Simulation summary

r²SCAN predicts that Au5InS4 (P-1, No. 2) (remark: doubtful: the gap is so narrow that the bands may be crossed or inverted) has a calculated energy band gap of 0.12 eV.